Simulation summary

When the ligand transfer F* + Hacac → acac* + HF, which hands acac to a top Al atom (originally bonded to 4 F and 2 O) on amorphous AlOF model (1.39 nm² cell) is calculated with HSE06-D3(BJ)//r2SCAN+rVV10 (remark: r2SCAN+rVV10 missed its lab check on barriers; a higher saddle may lie on the way; a lower path may exist; one site of one small amorphous model; the barrier may be largely the molecule's release from another site; the starting site has a lower form), the activation energy from the adsorbed state is 2.07 eV and the ΔETS (relative to the separated reactants) is 0.75 eV. When wurtzite AlN doped with 8.33% Nd on the cation sites (stress-free, one quasi-random Al44Nd4N48 cell, single domain) is calculated with r2SCAN+rVV10, the clamped-ion piezoelectric constant e33 is -0.51 C/m2, the internal-relaxation part of the piezoelectric stress coefficient e33 is 2.03 C/m2 and the unrelaxed-ion elastic constant C33 is 436 GPa.